Compound & System & Theory & Average distance between the defect Cl atom and 3 neighboring W atoms [Å] \\
\hline
2H-WSe$_{2}$ & V$_\text{Se}$-Cl$_\text{Se}$ associate, 2H polytype, at the measured lattice, charge -1, Cs symmetry & HSE06 hybrid DFT & 2.417 \\